* gaseous MnCp(CO)2(NH3): PBE0-D3(BJ) minimum Mn-C distance from the central atom to a ligand 1.762 Å, max. Mn-C bond length (central atom to ligand) 2.161 Å, Mn-N internuclear separation (center-ligand) 2.073 Å, central Mn atomic charge from intrinsic atomic orbitals 0.60 e, QTAIM charge on the central Mn 0.97 e